Computed values

Q: What does HSE give for hexagonal N5VW4 in P-6m2?
A: The energy of formation is -0.30 eV/atom.

Task: estimate the HSE result for cubic Ba2O6SbZn in Fm-3m.
Answer: calculated band gap 0.00 eV

Q: What does HSE give for LiMgAs in F-43m?
A: The calculated band gap is 1.96 eV.

Q: What does HSE12 give for Pb3CdSe4 in C2/m (-1.5% biaxial strain in the (010) plane)?
A: The calculated smallest direct gap is 1.488 eV.

Q: What does TASK give for hexagonal MgS in P63/mmc (on the lattice of MgSe)?
A: The calculated band gap is 5.16 eV.

Q: What does r²SCAN give for hexagonal AsCaPd in P-6m2?
A: The volume is 21.3 Å³/atom.

Task: estimate the Hartree-Fock result for rhombohedral ordered Hg0.4Zn0.6Se0.8Te0.2 in R3m (+1% biaxial strain in the (0001) plane).
Answer: calculated smallest direct gap 6.239 eV

Q: What does optB88-vdW give for monoclinic AuBaP3Si2 in P21/m (remark: doubtful: it includes the strain energy of another functional's geometry)?
A: The energy of formation is -0.49 eV/atom.

Task: estimate the GGA-PBEsol result for SrMgTaPt2 in I-4m2.
Answer: elastic constant C33 148.1 GPa, elastic constant C44 33.09 GPa, Drude plasma energy (mean over directions) 2.623 eV, Drude plasma energy (in the basal plane) 2.737 eV, Drude plasma energy (along c) 2.380 eV and resistivity times mean free path, ρλ (mean over directions) 15.04 10⁻¹⁶ Ω m²

Q: What does GGA-PBEsol give for tetragonal SnTi2Zn in I4/mmm?
A: The elastic Debye temperature is 399.1 K.

Task: estimate the r2SCAN+D4 result for AgAlSiS4 in I-4 (+1% biaxial strain in the (001) plane, other dimensions held).
Answer: static permittivity 7.4

Q: What does GGA-PBEsol give for orthorhombic GaMgRu in Pmmm (+0.8% biaxial strain in the (100) plane) (remark: without LO-TO splitting)?
A: The top optical phonon is 312 cm-1.

Task: estimate the GGA-PBEsol result for monoclinic Br2I2In2Pb in C2/m (+1.6% biaxial strain in the (100) plane) (remark: without LO-TO splitting).
Answer: top optical phonon 113 cm-1

Q: What does PET-MAD-S 1.6 (machine-learned potential) give for monoclinic AlC4Ta2Ti in P2/m?
A: The energy of formation is -0.61 eV/atom.

Q: What does LDA give for CuPbBi in F-43m (at 3 GPa)?
A: The lowest optical phonon at the zone centre (negative if imaginary) is 80.34 cm⁻¹.

Q: What does GGA-PBEsol give for hexagonal ordered Hf0.5Zr0.5N in P63/mmc?
A: The bulk modulus is 270 GPa.